First-principles data

Q: What does MS-B86bl give for Si substituting for Co in Ta2Co (space group I4/mcm) (1 in 8)?
A: The density of states within about 0.4 eV of the Fermi level is 0.907 states/eV per atom.

Q: What does DFT (LDA) give for Ta$_4$V$_2$C$_3$ (space group No. 156)?
A: The density of states within about 0.4 eV of the Fermi level is 0.458 states/eV per atom.

Q: What does HSE03 give for a Ti-on-Hf substitution (Ti$_{Hf}$) in Hf$_3$VC$_4$ (space group No. 221) (1 of 12 replaced)?
A: The density of states within about 0.4 eV of the Fermi level is 0.261 states/eV per atom.

Q: What does r2SCAN+D3(BJ) give for a neutral Ge-site vacancy (V$_{Ge}$) in Si$_4$C$_3$Ge (space group No. 38) (32-atom simulation cell)?
A: The density of states within about 0.4 eV of the Fermi level is 0.103 states/eV per atom.